Computed values

Within B3LYP-D4/C-PCM, the second transition state in the aqueous oxidation of the Si-H bond of Si(SiH3)2(OH)-H (a cluster model of silicon) by H2O2 (3 further explicit waters, etchant at 1 mol/L, multistep oxidation; at this point: H-O forms, Si-H breaks, O-O breaks and 2 H transfers) is found to have a Si-H distance (bond to the leaving group) of 1.605 Å and a magnitude of the imaginary frequency of 661 cm-1.